tantalum beryllium phosphide (Ta₂BeP) (P2₁/m, monoclinic) was studied in r²SCAN, where its ε2^inter(3 eV) equals 15 and its ε2^inter(5 eV) equals 12.
Mg₃Ag₂Ga intermetallic (P4/mmm, tetragonal) was studied in r²SCAN, where its ε2^inter(0.5 eV) equals 59, its ε2^inter(0.75 eV) equals 30, its ε2^inter(1 eV) equals 28, its ε2^inter(1.25 eV) equals 30, its ε2^inter(1.5 eV) equals 35 and its ε2^inter(2 eV) equals 14.
PtInSb (P4/nmm) was studied in r²SCAN, where its ε2^inter(0.5 eV) equals 28, its ε2^inter(0.75 eV) equals 37, its ε2^inter(1 eV) equals 27, its ε2^inter(1.25 eV) equals 23, its ε2^inter(1.5 eV) equals 17 and its ε2^inter(2 eV) equals 15.
Within r²SCAN, BaSrCa₂Pd intermetallic (P4/mmm, tetragonal) is found to have an ε2^inter(0.5 eV) of 41, an ε2^inter(0.75 eV) of 41, an ε2^inter(1 eV) of 31, an ε2^inter(1.25 eV) of 18, an ε2^inter(1.5 eV) of 14 and an ε2^inter(2 eV) of 7.1.
Within r²SCAN, ZrPd₂Au₂ intermetallic (C2/m, monoclinic) is found to have an ε2^inter(0.5 eV) of 46, an ε2^inter(0.75 eV) of 34, an ε2^inter(1 eV) of 21, an ε2^inter(1.25 eV) of 14, an ε2^inter(1.5 eV) of 16 and an ε2^inter(2 eV) of 22.
Within r²SCAN, Ni₄Pd₅ intermetallic (I4/mmm, tetragonal) is found to have an ε2^inter(0.5 eV) of 121, an ε2^inter(0.75 eV) of 72, an ε2^inter(1 eV) of 48, an ε2^inter(1.25 eV) of 35, an ε2^inter(1.5 eV) of 29 and an ε2^inter(2 eV) of 18.
YMgZn₂Ga₂ intermetallic (P-3m1, trigonal) was studied in r²SCAN, where its ε2^inter(3 eV) equals 20 and its ε2^inter(5 eV) equals 8.0.
hafnium nickel antimonide (HfNi₅Sb) (P4/mmm, tetragonal) was studied in r²SCAN, where its ε2^inter(3 eV) equals 13 and its ε2^inter(5 eV) equals 9.2.
lanthanum iridium tin germanide (LaIr₂SnGe) (P4/nmm, tetragonal) was studied in r²SCAN, where its ε2^inter(0.5 eV) equals 46, its ε2^inter(0.75 eV) equals 46, its ε2^inter(1 eV) equals 36, its ε2^inter(1.25 eV) equals 24, its ε2^inter(1.5 eV) equals 21 and its ε2^inter(2 eV) equals 16.
Sr₂Ni₂Rh intermetallic (Immm, orthorhombic) was studied in r²SCAN, where its ε2^inter(3 eV) equals 12 and its ε2^inter(5 eV) equals 4.7.
Tb₅NiPb₃ intermetallic (P6₃/mcm, hexagonal) was studied in r²SCAN, where its ε2^inter(0.5 eV) equals 52, its ε2^inter(0.75 eV) equals 37, its ε2^inter(1 eV) equals 23, its ε2^inter(1.25 eV) equals 18, its ε2^inter(1.5 eV) equals 19 and its ε2^inter(2 eV) equals 15.
Within r²SCAN, Y₂AuAl intermetallic (Amm2, orthorhombic) is found to have an ε2^inter(3 eV) of 5.4 and an ε2^inter(5 eV) of 7.9.
Within r²SCAN, calcium iridium germanide (Ca₃IrGe₃) (Cmcm, orthorhombic) is found to have an ε2^inter(3 eV) of 9.3 and an ε2^inter(5 eV) of 7.0.
MgAg2Zn3 (Fmmm) was studied in r²SCAN, where its ε2^inter(3 eV) equals 10 and its ε2^inter(5 eV) equals 2.3.
Ca₂PdAu intermetallic (P4/mmm, tetragonal) was studied in r²SCAN, where its ε2^inter(3 eV) equals 4.8 and its ε2^inter(5 eV) equals 4.5.
Ca₃Ag₆Sn₅ intermetallic (Immm, orthorhombic) was studied in r²SCAN, where its ε2^inter(0.5 eV) equals 41, its ε2^inter(0.75 eV) equals 29, its ε2^inter(1 eV) equals 21, its ε2^inter(1.25 eV) equals 20, its ε2^inter(1.5 eV) equals 19 and its ε2^inter(2 eV) equals 21.